Calculated properties

We ran HSE06@PBE on ZnCdAl4O8 (No. 216) and found that its calculated VBM–CBM gap is 4.75 eV.
We ran GGA-PBEsol on Ta3Ga2 (No. 127) and found that its calculated VBM–CBM gap is 0.00 eV.
When Cu2Ag2SO (No. 35) is calculated with GW (G0W0@PBE), the calculated VBM–CBM gap is 1.40 eV.
When L12 Ag3Au (No. 221) is calculated with r2SCAN+rVV10, the calculated VBM–CBM gap is 0.00 eV.
When alpha-cristobalite SiO2 is calculated with GGA-PBE, the calculated VBM–CBM gap is 5.81 eV. Experiment gives SiO2 (phase not stated) a band gap of 9.0 eV (indirect).
We ran rVV10 on NiPS4 (No. 12) and found that its calculated VBM–CBM gap is 0.00 eV.
When Li3NbS4 (No. 215) is calculated with HSE06@PBE, the calculated VBM–CBM gap is 4.07 eV.
When the (1 1 0) facet of fluorite-type PtAl2 (slab thickness = 16.8 Å) is calculated with GGA-PBE, the calculated VBM–CBM gap is 0.00 eV. Experimentally, bulk PtAl2 (Fm-3m) has a band gap of 0 eV (a metal, no gap).